Crystal & Symmetry & Method & Bulk modulus K [GPa] \\
\hline
Ti2CoB2 & Cmmm & r2SCAN meta-GGA & 209 \\